DFT results

Task: estimate the r2SCAN meta-GGA result for SrMg2Rh (space group Cmcm).
Answer: resistivity times mean free path along worst axis 24.1 ×10⁻¹⁶ Ω m²

Task: estimate the r2SCAN meta-GGA result for Sc6Mg5Al (space group Cmmm).
Answer: resistivity times mean free path along worst axis 18.8 ×10⁻¹⁶ Ω m²

Task: estimate the r2SCAN meta-GGA result for LaPtIn4 (space group Cmcm).
Answer: resistivity times mean free path along worst axis 30.2 ×10⁻¹⁶ Ω m²

Q: What does r2SCAN meta-GGA give for MgZr2Ir2 (space group Immm)?
A: The resistivity times mean free path along worst axis is 18.6 ×10⁻¹⁶ Ω m².